Compound  Case  Method  Remark  Lower bound on the imaginary frequency of the transition state [cm⁻¹]
α-cristobalite SiO$_{2}$(101) slab with 4.9 single Si–OH groups per square nanometer of surface  reaction Si-O-H* + SiMe3(NMe2) → Si-O-SiMe3* + HNMe2 (next cycle's ligand exchange; following O-H* + SiCl4 → O-SiCl3* + HCl and then O-SiCl3* + H2O → O-SiCl2(OH)* + HCl and then O-SiCl2(OH)* + H2O → O-SiCl(OH)2* + HCl and then O-SiCl(OH)2* + H2O → O-Si(OH)3* + HCl; the grafted Si is bonded to one O of the surface), simulation box cross-sectional area: 1.63 nm2  r²SCAN+rVV10  so low a frequency is only rough  119
GaAs(110), with one OH on each top Ga and one H on each top As  etch step *Ga + *OH + HCl(g) + H2O(g) → *Ga-Cl + H2O(g) + H2O(g) (HCl turning OH into H2O, with H2O as the proton's relay), 1.35 nm² cell  r²SCAN+rVV10  the saddle covers only a later part of the step; the saddle may be that of another motion; the surface is metastable, as it has a lower form  31
β-Si3N4(0001) with 6.0 NH2 and 6.0 NH per nm²  reaction N-W(NtBu)2(NMe2)* + NH3 + NH3 → N-W(NtBu)2(NH2)* + HNMe2 + NH3 (co-reactant's ligand exchange; following N-H* + W(NtBu)2(NMe2)2 → N-W(NtBu)2(NMe2)* + HNMe2; the grafted W is bonded to one NH of the surface), 1.50 nm² cell  r²SCAN+rVV10  -  1159
Si$_{0.5}$Ge$_{0.5}$(001)-(2×1) at the Si in-plane lattice parameter (ε = −2.0%), otherwise clean  reaction GeH2* → GeH* + H* (decomposition of an adsorbed fragment; the group's H moves to a surface Si atom that is two bonds from its site) bridging the two atoms of one dimer (Si and Si), slab model with a 2.36 nm² lateral cell  r²SCAN+rVV10  one random arrangement of the alloy  770
Cl/Si(100)-(2×1) with Cl-Si-Si-Cl dimers  etch step Cl2(g) → Cl (held as an anion, near the surface but with no covalent bond to it) + Cl (on the site's own Si and its neighbour Si), with the surface's Si-Si parted (the first reaction of Cl2 near the Si-Ge back bond of (*Ge)(*Si)(*SiCl)SiCl; Ge in place of one of the site's Si neighbours), simulation box with 1.18 nm² in-plane area  r²SCAN+rVV10  so low a frequency is only rough  90